formula  theory  ideal work of separation (W_sep) [J/m^2]  shortest interatomic distance across the interface [Å]  interfacial dipole shift [eV]
AlN(10-10) [P6_3mc]/CuBS2(103) [I-42d], fit 2  r2SCAN+rVV10  1.40  1.92  -0.162